First-principles data

ordered Ta0.5Nb0.5P (#44), ε_biax = +1.6% in the (001) plane by DFT-PBE => longest distance from P to its first shell of neighbours 2.569 Å, strain normal to the (001) plane -1.511 %
TaNbAsP (Imm2), -3.6% biaxial strain in the (010) plane by DFT-PBEsol => longest distance from P to its first shell of neighbours 2.530 Å, strain normal to the (010) plane 3.580 %
Mo2P4ReTa (#25), ε_biax = -1% in the (001) plane by DFT-PBE => longest distance from P to its first shell of neighbours 2.516 Å, strain normal to the (001) plane 0.929 %